ferroelectric orthorhombic HfO2, W atom occupying a Hf lattice site, charge -2, spin 1, about C1 symmetry, nucleus: Hf with 7 O at 2.08 to 2.27 Å, 3.78 Å from the atom with the most spin by PBEsol on HSE06 geometries (remark: hardly checked against measurements for such a metal; this charge is never the stable one; the electron may be partly the host's own; the isotropic part lacks core polarization) => ¹⁷⁷Hf Fermi contact hyperfine interaction 6.61 MHz, ¹⁷⁷Hf dipolar HFC A_dip (A∥ = A_iso + 2A_dip) 0.47 MHz
ordered Hf0.5Zr0.5O2 (No. 7), Ga atom occupying a Hf lattice site neighboring a Sc atom occupying a Hf lattice site, polar orthorhombic phase, Hf and Zr in alternate (001) planes, charge -1, spin 1/2, about C1 symmetry, nucleus: Hf with 7 O at 2.03 to 2.31 Å, 4.7 Å from the atom with the most spin by DD-PBE0 on HSE06 geometries (remark: this charge is never the stable one; the isotropic part lacks core polarization) => ¹⁷⁷Hf Fermi contact hyperfine interaction 3.97 MHz, ¹⁷⁷Hf dipolar HFC A_dip (A∥ = A_iso + 2A_dip) 0.91 MHz